Simulation summary

Formula; System; Functional; Remark; Change in specific resistance relative to the clean grain boundary [fΩ m²]; RA [fΩ m²]; Mean electron reflection probability [%]; Ballistic Landauer conductance per unit area [×10¹⁵ S/m²]
bcc Mo Σ3 (112)[1-10] coherent twin boundary with Al at the boundary; dopant on Mo site, 8.22 dopant atoms/nm²; PBEsol + Landauer transport; "the same calculation in r2SCAN missed its lab check on pure metals' clean boundaries; the solute hardly binds there; the solute's site lies off the boundary plane; may not be converged"; 0.409; 1.06; 56.7; 0.5366
O_i at the Σ3 (111)[1-10] STGB in CsCl-type RuAl; 3.24 solute atoms/nm²; PBEsol + Landauer transport; "the same calculation in r2SCAN missed its lab check on pure metals' clean boundaries; may not be converged"; -0.37; 1.13; 61.0; 0.5399